At the TM level, a Ni_{Y}[0] center in ZnCuNiY (R3m) (32-atom cell, from the pure elements) (remark: doubtful: it includes the strain energy of another functional's geometry) shows a defect formation energy of 3.31 eV.
At the SevenNet-l3i5 (machine-learned potential) level, Ag4Au5Ge (P4/mmm) shows an energy of formation of -0.02 eV/atom.
At the rev-vdW-DF2 level, an AlGa3Ba(100) slab (I4mm) (13.6 Å film) shows a work function of 3.65 eV.
At the SCAN+rVV10 level, Mo substituting for W in Nb4WC2N3 (P-6m2) (1 in 4) (remark: doubtful: it includes the strain energy of another functional's geometry) shows a substitution energy of -0.27 eV.
When SnO (P4/nmm) is measured, the ionisation energy is 4.65 eV (film, p-type, measured in air, photoelectron spectroscopy in air). According to rev-vdW-DF2, a sheet of alpha-SnO (P4/nmm) (1 layer) has an ionization energy of 5.60 eV.
At the rev-vdW-DF2 level, a neutral S vacancy in MoTaS2Se2 (P-6m2) (24-atom cell, from the pure elements) shows a defect formation energy of 3.10 eV.
According to DFT-r2SCAN, Cu4Ag2Ni (I4mm) has a density of states within about 0.2 eV of the Fermi level of 0.348 states/eV per atom.
At the DFT-PBEsol level, a Pd2MgSr(11-20) slab (R-3m) (4.5 Å film) shows a density of states within about 0.2 eV of the Fermi level of 0.542 states/eV per atom.